We ran HSEsol on ZnTaNi2 [P4/mmm] (on the lattice of MgTaNi2) and found that its mean density of states in a window of roughly ±0.2 eV centred on EF is 0.315 states/eV per atom and its average Fermi velocity is 6.165 10⁵ m/s.

When monoclinic Co2Sn3Y3 [No. 12] ((001)-plane biaxial strain: -2.25%, cell clamped out of plane) is calculated with PBEsol, the mean density of states in a window of roughly ±0.2 eV centred on EF is 0.663 states/eV per atom, the strain energy per atom is 15.70 meV atom⁻¹ and the half-trace of the in-plane stress tensor (compression negative) is -5.367 GPa.

When trigonal NbS2Se4Sn2 [No. 156] is calculated with SCAN+rVV10, the mean density of states in a window of roughly ±0.2 eV centred on EF is 0.551 states/eV per atom.

We ran HISS on Ru2Mn [P-3m1] (remark: not the ground state) and found that its mean density of states in a window of roughly ±0.2 eV centred on EF is 0.638 states/eV per atom, its DOS spin polarization near EF is -17.32 % and its largest local spin magnetic moment μ_spin is 4.026 Bohr magnetons.

When tetragonal Nb7V [No. 123] is calculated with HSE12, the mean density of states in a window of roughly ±0.2 eV centred on EF is 1.139 states/eV per atom.

We ran WC on tetragonal AlTa3 [No. 123] (lattice parameters set to V3Al values) and found that its mean density of states in a window of roughly ±0.2 eV centred on EF is 0.472 states/eV per atom and its average Fermi velocity is 5.280 10⁵ m/s.

When monoclinic MoS6SnZr [No. 8] is calculated with OFR2 (remark: doubtful), the mean density of states in a window of roughly ±0.2 eV centred on EF is 0.411 states/eV per atom.

When rhombohedral AlAs4B3 [No. 160] (uniaxial [1-100] strain of +2%) is calculated with GFN1-xTB (tight binding), the mean density of states in a window of roughly ±0.2 eV centred on EF is 0.036 states/eV per atom, the strain energy per atom is 3.508 meV atom⁻¹ and the uniaxial stress (+ tensile, − compressive) is 3.812 GPa.

We ran OFR2 on rhombohedral Ta5W3 [No. 155] ([0001] axis strained by +2%, remaining dimensions unchanged) and found that its mean density of states in a window of roughly ±0.2 eV centred on EF is 1.086 states/eV per atom.

We ran HSE06 on tetragonal Al6CaMn [No. 123] and found that its mean density of states in a window of roughly ±0.2 eV centred on EF is 0.292 states/eV per atom and its largest local spin magnetic moment μ_spin is 3.807 Bohr magnetons.

When MgAuSb [F-43m] (+2% biaxial strain in the (001) plane) is calculated with GW (G₀W₀@PBEsol), the mean density of states in a window of roughly ±0.2 eV centred on EF is 0.159 states/eV per atom and the average Fermi velocity is 6.718 10⁵ m/s.

We ran PBEsol on D03-ordered AlFe3 (+1% equibiaxial strain in (111)) and found that its mean density of states in a window of roughly ±0.2 eV centred on EF is 0.889 states/eV per atom, its average Fermi velocity is 2.423 10⁵ m/s, its DOS spin polarization near EF is -42.88 %, its largest local spin magnetic moment μ_spin is 2.333 Bohr magnetons, its magnetocrystalline anisotropy energy E_MCA (positive favors an easy axis) is -0.016 meV atom⁻¹ and its magnetocrystalline anisotropy energy per unit volume (positive values favor an easy axis) is -0.219 MJ/m³. In experiments on unstrained AlFe3 (D03, Fm-3m), the ordered moment is 1.46 μB (for Fe, 298 K, A site, neutron diffraction). In experiments on unstrained AlFe3 (AlFe3-type ordered, Fm-3m), the magnetic anisotropy constant is -0.008 MJ/m³ (298 K, K1, annealed, ordered).

We ran optB88-vdW on hexagonal TeTi [No. 187] and found that its mean density of states in a window of roughly ±0.2 eV centred on EF is 0.369 states/eV per atom and its average Fermi velocity is 1.884 10⁵ m/s.

When Sc2InS [R-3m] (+3% uniaxial strain along [1-100]) is calculated with LDA, the mean density of states in a window of roughly ±0.2 eV centred on EF is 0.491 states/eV per atom, the average Fermi velocity is 3.951 10⁵ m/s, the strain energy per atom is 5.654 meV atom⁻¹ and the uniaxial stress (+ tensile, − compressive) is 3.003 GPa.

When trigonal Ga3N2P2Sb [No. 156] is calculated with r2SCAN, the mean density of states in a window of roughly ±0.2 eV centred on EF is 0.199 states/eV per atom.

We ran BEEF-vdW on tetragonal Al5CoHf [No. 123] and found that its mean density of states in a window of roughly ±0.2 eV centred on EF is 0.342 states/eV per atom.